Computed values

Q: What does r²SCAN+rVV10 give for a Co atom (in CoHS; bonded to S, and to 2 O of the surface) of the adsorbed product of the step O-Co(C5H5)* + H2S → O-Co(SH)* + CpH (earlier: CoCp2 binds at O-H and loses Cp as CpH) on α-cristobalite SiO2(101) with 4.9 single silanols per nm² (coverage 0.61 per nm²) (remark: the product may have lower forms)?
A: The bond length Co-S is 2.19 Å, the shortest bond length Co-O (to the surface) is 1.83 Å, the longest bond length Co-O (to the surface) is 2.08 Å and the height above the adsorbate-free surface's top heavy atom is 0.5 Å.